Simulation summary

Formula & Symmetry & Theory & Result \\
\hline
In₃TeSeS & P3m1 & DFT-PBEsol & lattice parameter along the a axis 4.149 Å; unit-cell edge length c 10.15 Å; mass density 6.400 g/cm³; average nearest-neighbor distance 2.867 Å; minimum interatomic distance 2.788 Å \\
ordered Sc$_{0.8}$Al$_{0.2}$N & C2/m & DFT-PBEsol & lattice parameter along the a axis 10.29 Å; unit-cell edge length b 3.107 Å; unit-cell edge length c 7.608 Å; mass density 4.328 g/cm³; average nearest-neighbor distance 2.169 Å; angle between the a and c axes of the conventional cell 119.2 degrees \\
TiIrO$_{4}$ & Pmmm & DFT-PBE & lattice parameter along the a axis 3.082 Å; unit-cell edge length b 6.451 Å; unit-cell edge length c 6.535 Å \\
ordered SnS$_{1.5}$Se$_{0.5}$ & Cm & PBE+D3(BJ) & lattice parameter along the a axis 13.36 Å; unit-cell edge length b 3.713 Å; unit-cell edge length c 6.422 Å; mass density 4.899 g/cm³; average nearest-neighbor distance 2.606 Å; angle between the a and c axes of the conventional cell 118.6 degrees \\